Simulation summary

Task: estimate the r2SCAN meta-GGA result for L12 Ni3Ge (221) (Pm-3m, No. 221).
Answer: surface energy 2.04 J/m²

Task: estimate the r2SCAN meta-GGA result for Li3SrPd (I4mm, No. 107).
Answer: magnetic moment 0.00 μB per atom

Task: estimate the r2SCAN meta-GGA result for Cu2Ga2Te3S (C2).
Answer: formation energy -0.41 eV per atom

Q: What does HSE06 hybrid DFT give for CoAs2O6 (P-31m, No. 162)?
A: The calculated least direct gap is 4.29 eV, the density is 5.68 g/cm³ and the energy above competing phases is -47 meV/atom.

Task: estimate the HSE06 hybrid DFT result for Li3WO4 (P-1).
Answer: calculated band gap 2.03 eV

Task: estimate the r2SCAN meta-GGA result for V8MoTc2 (11-2) (C2/m, No. 12).
Answer: work function 3.94 eV

Task: estimate the r2SCANh result for AgSbTe (C2/m).
Answer: magnetic moment 0.00 μB per atom

Q: What does HSE06 hybrid DFT give for Cs2RuO4 (Pnma, No. 62)?
A: The calculated least direct gap is 2.68 eV.